Simulation summary

According to r²SCAN+rVV10, a gain peak (mostly the C-H stretch of CH bonded to two C) in the infrared difference spectrum (after less before, reacting groups only, field normal to the surface, 20 cm-1 line width) of the step Si-H* + Ir(acac)3 → Si-Ir(acac)2* + Hacac on Si(100)-(2×1), with one H on each dimer atom (1.2 nm² cell) (remark: not checked against measurements; the product may have lower forms) has a gain in integrated IR intensity per cell, taken as that of one line of matching height of 3.2 km/mol.

According to DD-RSH-CAM, P replacing O (PO) in paratellurite (TeO2) (remark: this charge state isn't settled) has a nearest-neighbour P–O distance, charge state +3 of 1.49 Å, a magnitude of the P displacement from its lattice site for defect charge +3 of 1.91 Å, a nearest-neighbour P–O distance, charge state +1 of 1.49 Å and a magnitude of the P displacement from its lattice site for defect charge +1 of 1.79 Å.